{"formula": "amorphous InGaZnO4", "case": "Ga atom (neighbours O at 1.82, 1.90, 1.93 and 2.16 Å; H at 1.79 Å; nearest metal Zn at 2.99 Å; 1.79 Å from the defect) at an O vacancy holding one H (charge +1; as H on metal; the missing O was bonded to 1 In, 2 Ga and 1 Zn; nearest metals Ga at 1.9 Å, Zn at 2.1 Å, In at 2.3 Å, Ga at 2.5 Å and Ga at 2.9 Å)", "xc": "LAK on r²SCAN geometries", "remark": "such values missed their lab check; a learned potential made the glass", "⁷¹Ga quadrupole coupling C_Q (eQV_zz/h) [MHz]": 20.2, "EFG tensor asymmetry": 0.72}
{"formula": "tetragonal polymorph of ZrO₂ (P42/nmc) with germanium replacing 6.25% of the host cations", "case": "epitaxial constraint: polar phase (111), biaxial strain +1%, orientation of lowest energy for this phase, 1 SQS, Zr₃₀Ge₂O₆₄", "xc": "r²SCAN+rVV10", "ECN(Ge)": 4.0, "mean bond length around Ge [angstrom]": 1.799, "ECN(Zr)": 6.4, "mean bond length around Zr [angstrom]": 2.142, "ECN(O)": 3.0, "mean bond length around O [angstrom]": 2.100}
{"formula": "amorphous Si3N4 with 4.3 NH2 and 4.3 NH per nm²", "case": "reaction [C5HF6O2]* + Ru(EtCp)2 → EtCp* + [C5HF6O2]Ru(EtCp) (Ru(EtCp)2 = bis(ethylcyclopentadienyl)ruthenium) at a full inhibitor layer of hexafluoroacetylacetone (enol) (bound by Hhfac + NH2* → C5HO2F6* + NH3; 1.7 per nm²), less one molecule per cell,, 1.16 nm² cell, gas at 10 Pa", "xc": "transition-state theory on r²SCAN+rVV10", "remark": "not checked against measurements; from a constrained structure, not a true saddle; its edge-sharing tetrahedra may be unusually reactive; one patch of a glass that a learned potential made; the slab has a lower form; with estimated vibrations", "log10 of the prefactor of the reaction from the adsorbed state in s⁻¹ at 250 °C": 12.9, "log10 of the rate constant from the adsorbed state in s⁻¹ at 250 °C": -42.9}
{"formula": "the aqueous half-reaction [Ti(OH)(H2O)5]³⁺ + e⁻ ⇌ [Ti(OH)(H2O)5]²⁺", "xc": "r²SCAN-D4/SMD//B3LYP-D4 with no outer waters and a literature proton hydration energy", "remark": "the same calculation in ωB97M-V/SMD missed its lab check; the method's mean absolute error on like measurements is 0.26 V", "standard potential E° vs. SHE [V]": 0.72}
{"formula": "NH2 adsorbed on Ru(0001) precovered with 9.8 NH per nm²", "case": "1.02 nm² cell", "xc": "rev-vdW-DF2", "remark": "this method missed its lab check on clean surfaces; the layer rearranges into a higher form than its reference, and a lower one may exist", "formation energy relative to NH₃(g) and H₂(g) [eV]": 0.04, "shift in adsorption energy vs. the clean surface (positive if weaker) [eV]": 0.79}
{"formula": "gaseous Hf(vinyl)(OMe)3⁻", "case": "doublet, anion of: trimethoxo(vinyl)hafnium", "xc": "ωB97X-D3(BJ)", "remark": "the ion is at best metastable", "Hf–C distance (center to ligand) [angstrom]": 2.292, "Hf–O distance (center to ligand) [angstrom]": 1.990, "C-Hf-O bond angle (min.) [degrees]": 92, "largest C–Hf–O bond angle [degrees]": 116, "smallest oxygen–hafnium–oxygen angle [degrees]": 96, "maximum O-Hf-O angle [degrees]": 160}
{"formula": "a-Ga₂O₃", "case": "O atom (of a hydroxyl; neighbours Ga at 1.90 Å (which has 4 O), Ga at 1.91 Å (5 O); H at 1.014 Å; 1.01 Å from the defect) at an O vacancy holding two H (charge +2; as one H on metal and a hydroxyl; the missing O was bonded to 4 Ga; nearest metals Ga at 1.8 Å, Ga at 2.1 Å, Ga at 2.2 Å, Ga at 2.4 Å and Ga at 3.3 Å)", "xc": "HSE06 ΔSCF on r²SCAN geometries", "remark": "a learned potential made the glass; without the cell's charged background, about 0.2 eV higher per unit of positive charge", "O 1s core-level binding energy shift relative to the O average in the defect-free film [eV]": 1.62}
{"formula": "O-substituted GaN (P63mc, N-site dopant fraction 2.08%, dopant density 9.2×10²⁰ cm⁻³)", "case": "without spin-orbit coupling, periodic arrangement of neutral dopant atoms, undoped bulk r2SCAN cell dimensions", "xc": "LAK on r²SCAN geometries", "remark": "the same calculation in HSE06 missed its lab check", "rigid-band blue shift of the absorption edge of the undoped host at the same electron density [eV]": 1.290, "optical mass m_opt of the unperturbed host bands filled to the same electron concentration [m0]": 0.420, "unscreened Drude plasma frequency of the pure host with equivalent rigid-band electron doping [eV]": 1.73}
{"formula": "ligand-exchange intermediate for CuCl(g) + AlH₃(g) → CuH(g) + AlH₂Cl(g)", "case": "singlet spin state, has both the bonds the reaction breaks and those it forms, lies off the path", "xc": "ωB97X-D3(BJ)", "S − ΣS(free reactants) at 298 K, 1 bar [J/(mol K)]": -129.0, "d(Cu–Al) of the additional bond between the reactants [angstrom]": 2.45, "Cu-Al Mayer bond order (extra bond between the reactants)": 0.33, "Hirshfeld group charge Q of the atoms originating from the first reactant [e]": 0.19}
{"formula": "clean (110) surface of tungsten", "case": "reaction Si(nPr)Cl3 → SiC3H7Cl* + Cl* + Cl* (in which further bonds part too; Si(nPr)Cl3 = trichloro(propyl)silane), simulation cell cross-section 1.13 nm²", "xc": "RPBE//r²SCAN+rVV10", "remark": "r2SCAN+rVV10 missed its lab check on barriers; a lower path may exist", "Ea from the adsorbed state [eV]": 0.36, "ETS relative to the separated reactants [eV]": 0.89}
{"formula": "gas-phase DEA pathway of C₂F₃Cl with CFCl⁻ as the ionic fragment and CF₂ as the neutral fragment", "case": "parent molecule: chlorotrifluoroethylene", "xc": "r²SCAN-D4//ωB97X-D3(BJ)", "remark": "not checked against measurements", "thermochemical threshold Eth(0 K) [eV]": 2.48}
{"formula": "decomposition of surface-bound CH₂NH to surface-bound CH₂ and NH on silicon-terminated Mo₅Si₃(110)", "xc": "harmonic transition-state theory on RPBE//rev-vdW-DF2", "remark": "a much lower path may exist", "log10(kf/s⁻¹) at 200 °C": -4.1, "log10(kf/s⁻¹) at 300 °C": -1.0, "log10(kf/s⁻¹) at 400 °C": 1.2, "300 °C reverse rate constant per site at unit coverages, log10(k/s⁻¹)": -6.9, "log10 of the reactive sticking coefficient at 300 °C": -7.7}
{"formula": "fcc Al symmetric tilt Σ5 (210)/[001] GB with Cd solute", "case": "A = 0.89 nm² per solute", "xc": "r2SCAN meta-GGA", "remark": "only its sign was checked against measurements", "Rice-Wang strengthening energy per solute atom (positive = strengthening, negative = embrittling), solute left at its as-cleaved site [eV]": -0.31, "change in work of separation per unit area (solute left in its as-cleaved position) [J/m²]": -0.06}
{"formula": "a-Al₂O₃ with a surface OH coverage of 7.2 per nm²", "case": "reaction O-H* + MoO2Cl2 → O-MoO2Cl* + HCl at a full inhibitor layer of ethanethiol (bound by EtSH + OH* → C2H5S* + H2O; 4.5 per nm²), simulation cell cross-section 1.11 nm²", "xc": "r²SCAN+rVV10", "remark": "not checked against measurements; an unconfirmed saddle; one patch of a glass that a learned potential made; the slab has a lower form", "ETS relative to the separated reactants [eV]": 0.35, "Ea from the adsorbed state [eV]": 1.35}
{"formula": "Au", "sg": "Fm-3m", "case": "Rh on Au's site at the intrinsic stacking fault on (111)", "xc": "r2SCAN meta-GGA", "remark": "this method missed its lab check", "change in fault energy per 1% of sites, estimated for a dilute random solid solution [mJ/m²]": 5.4}
{"formula": "wurtzite Al₀.₆₇Sc₀.₃₃N:Ca (6.25% of cation sites) with compensating N vacancies (2.08% of N sites)", "case": "cell relaxed to zero stress, single Al₂₉Sc₁₆Ca₃N₄₇ SQS, all units switched together via the layered hexagonal phase", "xc": "HSE06 on r²SCAN+rVV10 geometries", "remark": "not checked against measurements", "activation barrier for ferroelectric switching [meV per formula unit]": 70.8}